Computed values

compound	symmetry	method	bulk modulus B [GPa]
RhSn	#62	r2SCAN meta-GGA	130
Sb₂Te	#164	r²SCAN+D4	58
ScVCrGa	#216	r2SCAN meta-GGA	90
Mg₃Si(BO₃)₂(CO₃)₂	#5	r²SCAN+rVV10	160